{"compound": "monoclinic CoZnNa₂O₄", "space_group": "P2/c, monoclinic", "method": "DFT (r2SCAN)", "rigidity modulus [GPa]": 73, "elastic modulus (E) [GPa]": 184}